EtCpH adsorbed on Al-terminated Ni2Al3(10-11), EtCpH: 1-ethylcyclopentadiene / rev-vdW-DF2 (remark: this method missed its lab check) / adsorption energy E_ads (negative = bound): -1.99 eV / formation energy referenced to gas-phase CH4 and H2: 5.11 eV
a-In–Ga–Zn–O with cation ratio In:Ga:Zn = 3:2:1, In atom (bonded to 5 O; 3.55 Å from the defect) at interstitial H (charge +1; as a hydroxyl; nearest metals Ga at 2.5 Å, In at 2.6 Å, In at 2.8 Å, In at 3.1 Å and In at 3.3 Å) / LAK on r2SCAN geometries (remark: such values missed their lab check, which had only other elements; a learned potential made the glass) / QCC C_Q for In-115: -256 MHz
β-gallium(III) oxide [#12], Zr-In pair (Zr_Ga–In_Ga), charge +1, on the Ga site with 6 O at 1.94 to 2.07 Å, atom: Zr with 6 O at 2.02 to 2.19 Å, part of the defect / r2SCAN ΔSCF (remark: such values missed their lab check, which had only other elements) / Zr 3d BE shift referenced to the zirconium-on-gallium defect with charge +1: 0.00 eV / initial-state Zr 3d binding-energy shift with respect to the Zr_Ga defect with charge +1: 0.01 eV / final-state screening term in ΔEB(Zr 3d) relative to Zr_Ga(q = +1): -0.01 eV
a-In–Ga–Zn–O with cation ratio In:Ga:Zn = 1:2:1, Ga atom (bonded to 4 O; 3.55 Å from the defect) at interstitial H (charge -1; as H on metal; nearest metals Zn at 1.6 Å, Ga at 1.8 Å, Ga at 2.6 Å, Ga at 3.2 Å and In at 3.2 Å) / HSE06 on r2SCAN geometries (remark: such values missed their lab check; a learned potential made the glass; usually not the lowest form at this charge; includes a lasting rearrangement of the glass; the sign means little, as η is near 1) / ⁷¹Ga NMR quadrupolar coupling parameter C_Q: -11.2 MHz